a-HfO2 slab with 6.7 surface OH per nm², reaction O-H* + ZrCl4 → O-ZrCl3* + HCl at a full inhibitor layer of butanethiol (bound by BuSH + OH* → C4H9S* + H2O; 3.3 per nm²), less one molecule per cell,, 1.19 nm² cell by r²SCAN+rVV10 (remark: not checked against measurements; an unconfirmed saddle; one patch of a glass that a learned potential made) -> transition-state energy (relative to the separated reactants) -0.72 eV, activation barrier (from the adsorbed state) 0.98 eV, shift of the transition-state energy by the inhibitor (inhibited less uninhibited surface, each at its best site) 0.95 eV
bare TiN(100) slab, reaction AlH3(NMe3) → AlH3* + NMe3* (AlH3(NMe3) = trihydrido(trimethylamine)aluminium), 1.16 nm² cell by rev-vdW-DF2//r²SCAN+rVV10 (remark: not checked against measurements) -> reaction energy (from the separated reactants to the adsorbed products) -2.05 eV